Simulation summary

When diffusion of C in the plane of the coincidence interface of Ir(111) with Si-terminated 3C-SiC(111) (matched at 4:3 surface cells, rotated by 30°, SiC strained by 1.9% and 1.9%) is calculated with r2SCAN (remark: this method missed its lab check; an idealized interface), the segregation energy from its most stable site in bulk Ir (negative if bound) is -0.90 eV.